{"formula": "CuPN2 (102)", "sg": "I-42d", "xc": "r2SCAN", "surface energy [J/m²]": 1.65}
{"formula": "BiRh3Mg3", "sg": "R-3m", "xc": "r2SCAN", "mass that the first step gives off as Mg [%]": 1.5}
{"formula": "Ba3PdIn2", "sg": "C2/c", "xc": "r2SCAN", "formation energy [eV per atom]": -0.54}
{"formula": "Hf2TiN3", "sg": "I4/mmm", "case": "(001) surface", "xc": "r2SCAN", "surface energy [J/m²]": 1.28}